compound & space group & system & functional & remark & result \\
\hline
CuAl2 & I4/mcm & K migration by the vacancy mechanism, on Al's site, paired with a vacancy of Al, rich limits set by the pure elements or spontaneous vacancies, ignoring other compounds & RPBE on r²SCAN geometries & the same calculation in r2SCAN missed its lab check; diffusion in real samples may be far faster & Cu-rich activation energy for diffusion via equilibrium vacancies 1.48 eV; Al-rich activation energy for diffusion via equilibrium vacancies 1.71 eV \\
O vacancy near the interface of amorphous Al2O3 on bixbyite In2O3(001) & - & 3.1 Å into the amorphous Al2O3 from interface 2, at a site bonded to 3 Al, Fermi level at the VBM of bixbyite In2O3, against O2 molecules & r2SCAN & one site in one model; not converged with the cell's size; a lower structure may be missing; not checked against measurements & formation energy (q = +2) 0.18 eV \\
hcp-Ru STGB (10-12)[1-210] with Ge solute & - & Ru-site substitution at the loosest site, GB area per solute 0.69 nm² & r2SCAN & this method missed its lab check & energy change on moving the solute from a substitutional site in bulk Ru to the segregation site 0.00 eV \\
cubic ScAl & Pm-3m, No. 221 & vacancy-assisted vanadium migration, Al-site substitutional–vacancy pair, vacancy also on the Al site & r2SCAN & not checked against measurements & solute–vacancy binding energy (positive = attractive) -0.07 eV \\
Al2O3 in its bulk form & R-3c & etch reaction 1/2 Al2O3(s) + 3 HCl(g) + en(g) → AlCl3(en)(g) + 1.5 H2O(g) (en = ethylenediamine) & ωB97M-V//r²SCAN+rVV10 & only r2SCAN+rVV10 has a lab check's verdict & overall energy of reaction per atom etched -0.45 eV \\
cubic diamond (carbon) & - & substitutional Fe atom, defect charge +1, spin moment 1 μB, 1×10²⁰ defects per cm³, phonon-electron scattering not included & r²SCAN + T-matrix and Boltzmann transport & this method missed its lab check on dopants that give free carriers; leaves out scattering by the defect's spin or reorientation & κ_lat at 300 K with the defects modeled as pure mass disorder 674 W m⁻¹ K⁻¹; lattice thermal conductivity at 300 K with defect scattering from force-constant changes only 824 W m⁻¹ K⁻¹ \\
IrSi & Pnma & Mg on Si's site & r2SCAN & not checked against measurements & solution energy of Mg relative to bulk Mg and bulk Si 1.53 eV \\
tetragonal (P42/nmc) HfO2 with C on 1.56% of the anion sites and compensating vacancies on 1.56% of the O sites & - & stress-free, Hf32CO62 cell & PBEsol & not checked against measurements; the tetragonal cell is distorted, and is tetragonal only on average & pseudocubic short-axis length 5.064 Å; intermediate pseudocubic lattice parameter 5.064 Å; max(apc, bpc, cpc) 5.148 Å \\
H-passivated Ge(111) slab, one H per top Ge atom, with 0.8 HF per square nanometre adsorbed on it & - & removal of one surface atom as GeF(g), surface area of 1.25 nm² per cell & r²SCAN+rVV10 & not checked against measurements; a rebuilt layer, which a real surface needn't reach; an upper bound & lowest removal energy found among the sites, with any ligands supplied by the surface 5.14 eV \\
OH-terminated m-ZrO2(-111) (4.5 bridging OH nm⁻²) & - & surface Zr atom (bonded to 6 O, and to N of the adsorbate; 1.5 Å below the adsorbate-free surface's top heavy atom) beside intact adsorbed SiH2(NEt2)2, adsorbed at a surface density of 0.75 × 10¹⁴ per cm² & HSE06 ΔSCF on r²SCAN+rVV10 geometries & its lab check passed, but had no case like this; its calibration, in a metal, may not carry over; a bond of the surface opens; less sure for a transition metal in a compound & Zr 3d5/2 core-level binding energy (CLBE, from the surface's pre-adsorption vacuum level, aligned to one measured peak) 185.93 eV \\
SiH3 adsorbed on Ir(211) with an F precoverage of 14.6 nm⁻² & - & in-plane cell area 1.09 nm² & rev-vdW-DF2 & the layer has a lower arrangement that the search missed & net Bader charge of the adsorbate 0.94 e; ΔWF on adsorption -0.75 eV; highest-frequency harmonic mode of the adsorbate 2245 cm⁻¹ \\
substitutional fluorine impurity (F_O) in amorphous In-Ga-Zn-O of composition In:Ga:Zn = 3:1:2 & - & at an O position whose bonds to In were 2.10, 2.18, 2.21 and 2.27 Å long before the defect was created & HSE06 & a learned potential made the glass; not checked against measurements; one site in one model & Fermi level, counted upwards from the conduction band minimum, at which the ion takes two electrons and parts into a neutral O vacancy and a distant ion (charge +1) 0.80 eV \\